LDA predicts that C11H13ClN2O (space group P-1) (under uniaxial strain of +1% in the [100] direction) has a theoretical bandgap energy of 3.1 eV.

HSE06+D3(BJ) gives Sc2CF2 (space group R-3m) (shear strain of +2.25% between the [11-20] and [0001] directions) a theoretical bandgap energy of 1.8 eV.

HSE06 gives Hf2Te (space group C2/m) ((001) in-plane biaxial strain of +1%) a theoretical bandgap energy of 0.0 eV.

HSE06 gives Mg6Zn3HgS2Te8 (space group Cm) ((100) in-plane biaxial strain of +1%) a theoretical bandgap energy of 1.4 eV.

HSE06 gives In2AlPSb2 (space group F222) a theoretical bandgap energy of 0.0 eV.

HSE06 predicts that Cs2AuCuTe2 (space group C2/m) (on the lattice of Rb2AuCuTe2) has a theoretical bandgap energy of 2.2 eV.

HSE06 predicts that In3GaPAs3 (space group P3m1) (-0.75% biaxial strain in the (0001) plane) has a theoretical bandgap energy of 0.6 eV.

PBEsol predicts that SrMg2Hg2 (space group I4/mmm) ((100) in-plane biaxial strain of +1.6%) has a theoretical bandgap energy of 0.0 eV.